Simulation summary

compound; case; method; remark; O K-edge absorption onset shift relative to the same atom without the defect [eV]; ΔE_centroid (O K-edge XAS, relative to the same atom without the defect) [eV]
InGaZnO4 in the amorphous phase; "O atom (neighbours Zn at 1.94 Å (which has 4 O), In at 2.07 Å (6 O), In at 2.18 Å (6 O), In at 2.34 Å (6 O); 3.59 Å from the defect) at an O vacancy (charge +2; the missing O was bonded to 2 Ga and 1 Zn; nearest metals Zn at 1.9 Å, Ga at 2.1 Å, Ga at 2.7 Å, In at 3.6 Å and Ga at 3.8 Å)"; r2SCAN with half a core hole; "such values missed their lab check; a learned potential made the glass; includes a lasting rearrangement of the glass"; -0.39; 0.52
amorphous phase of In-Ga-Zn-O with 2:1:2 cation stoichiometry; "O atom (neighbours Ga at 1.83 Å (which has 4 O), Ga at 1.95 Å (5 O), In at 2.21 Å (6 O); 3.92 Å from the defect) at an O vacancy (charge 0; the missing O was bonded to 2 In, 1 Ga and 1 Zn; nearest metals Zn at 1.5 Å, In at 1.9 Å, Ga at 2.5 Å, In at 2.6 Å and Zn at 3.1 Å)"; r2SCAN with half a core hole; "such values missed their lab check; a learned potential made the glass"; -0.31; 0.04